Computed values

* CuAlSiSe₄ (space group No. 82): r²SCAN formation enthalpy -0.65 eV atom⁻¹
* sodium octafluoroprotactinate(V) (space group No. 139): r²SCAN formation enthalpy -3.61 eV atom⁻¹
* BaY2S4 (space group Pnma): r²SCAN+rVV10 formation enthalpy -2.51 eV atom⁻¹
* ordered CdSn₀.₅Si₀.₅As₂ (space group No. 121): r²SCAN+rVV10 formation enthalpy -0.14 eV atom⁻¹
* PbTaF₇ (space group No. 11): r²SCAN formation enthalpy -3.25 eV atom⁻¹
* LaMn₂SiN (space group No. 63): r²SCAN formation enthalpy -0.88 eV atom⁻¹
* La₂O₂(O₂) (space group No. 12): r²SCAN formation enthalpy -3.10 eV atom⁻¹
* CaCuO₂ (space group No. 63): r²SCAN formation enthalpy -1.99 eV atom⁻¹
* silver(II) fluorosulfate (space group No. 14): r²SCAN formation enthalpy -1.32 eV atom⁻¹
* beta-copper pyrovanadate (space group No. 15): r²SCAN formation enthalpy -1.89 eV atom⁻¹
* PrCuSe2 (space group P21/c): r²SCAN formation enthalpy -1.45 eV atom⁻¹
* ordered Sr₀.₇₅Ca₀.₂₅HfO₃ (space group No. 6): r²SCAN formation enthalpy -3.65 eV atom⁻¹
* KCu₂Se₂ (space group No. 139): r²SCAN formation enthalpy -0.65 eV atom⁻¹
* beta-BaZn₂As₂ (space group No. 139): r²SCAN formation enthalpy -0.81 eV atom⁻¹
* BiCoIrO₆ (space group No. 102): r²SCAN+U formation enthalpy -1.08 eV atom⁻¹
* Ba₂BiAlSe₅ (space group No. 36): r²SCAN+rVV10 formation enthalpy -1.53 eV atom⁻¹
* Sr4(CN2)N2 (space group Pnma): r²SCAN formation enthalpy -0.84 eV atom⁻¹
* K2Pb2O3 (space group I213): r²SCAN formation enthalpy -1.42 eV atom⁻¹
* MgGaON (space group Pca21): r²SCAN formation enthalpy -1.68 eV atom⁻¹
* PbZrO3 (space group Imma): r²SCAN formation enthalpy -2.70 eV atom⁻¹
* NaMnAs (space group P4/nmm): r²SCAN formation enthalpy -0.68 eV atom⁻¹
* Ca3IrO6 (space group P21/c): r²SCAN formation enthalpy -2.36 eV atom⁻¹
* FeOCl-type titanium nitride iodide: r²SCAN+rVV10 formation enthalpy -1.39 eV atom⁻¹
* LaPdSbO₆ (space group No. 149): r²SCAN formation enthalpy -1.91 eV atom⁻¹
* aluminum monoxycarbide (space group No. 166): r²SCAN formation enthalpy -1.42 eV atom⁻¹
* Ag₂CdO₄ (space group No. 88): r²SCAN formation enthalpy -0.47 eV atom⁻¹
* CsZn₄(BO₃)₃ (space group No. 13): r²SCAN formation enthalpy -2.14 eV atom⁻¹
* K2MgH4 (space group I4/mmm): r²SCAN formation enthalpy -0.35 eV atom⁻¹
* Zr₆CN₂ (space group No. 162): r²SCAN formation enthalpy -1.13 eV atom⁻¹
* NaYbS₂ (space group No. 166): r²SCAN formation enthalpy -1.90 eV atom⁻¹
* Sr2FeMoO6 (space group I4/m): r²SCAN+U formation enthalpy -2.55 eV atom⁻¹
* BaMn₂V₂O₈ (space group No. 142): r²SCAN+U formation enthalpy -2.59 eV atom⁻¹